Computed values

According to DFT-PBEsol, Fe3Co3Mg2C2 (space group P4mm) (uniaxial strain ε = +0.5% along [110]) has a mean density of states in a window of roughly ±0.2 eV centred on E_F of 0.725 states/eV per atom, a spin polarization around the Fermi energy of -68.55 %, a largest local magnetic moment (spin contribution) of 1.426 Bohr magnetons, a strain energy per atom of 0.241 meV/atom and a stress along the uniaxial loading direction (positive for tension) of 1.362 GPa. According to DFT (LDA), Nb3Mo3AgAl (space group Pmm2) (uniaxial strain ε = +1.2% along [010]) has a calculated E_gap of 0.00 eV. At the CHGNet 0.3.0 (machine-learned potential) level, Pb2HfSnO6 (space group Pmm2) (+2.4% (001) biaxial strain) shows a V/N of 14.8 A^3/atom. At the SevenNet-0 (machine-learned potential) level, CuAlCr4S8 (space group F-43m) shows a V/N of 17.7 A^3/atom. At the PET-OMat-S (machine-learned potential) level, TiTaSe4 (space group P-6m2) (remark: doubtful: it includes the strain energy of another functional's geometry) shows a formation energy per atom of -0.88 eV per atom. According to MACE-MPA-0 (machine-learned potential), GeSn2N4 (space group Pm) has a minimum optical phonon frequency ω_min at the Γ point (imaginary modes negative) of 64.29 1/cm. At the HSEsol level, zincblende AlP (space group F-43m) shows a calculated E_gap of 2.22 eV. Experimentally, it has a band gap of 2.45 eV (300 K, indirect). At the MACE-MPA-0 (machine-learned potential) level, HfTa3O8 (space group Cmmm) shows an incompressibility of 299 GPa. At the MACE-MPA-0+D3(BJ) (machine-learned potential) level, Ti2N2O (space group Cmc2_1) shows a minimum optical phonon frequency ω_min at the Γ point (imaginary modes negative) of 121.2 1/cm. At the EAM (force field) level, PdAl2 (space group Fm-3m) (remark: without LO-TO splitting) shows a highest optical phonon frequency at Γ of 210 1/cm. At the DFT-PBEsol level, SrMgSe2 (space group R-3m) shows a V/N of 24.8 A^3/atom. According to hybrid DFT (HSE06), Ba2TiSnO6 (space group Pmm2) (+1% (010) biaxial strain) has a calculated lowest direct band-gap energy E_dir of 4.012 eV.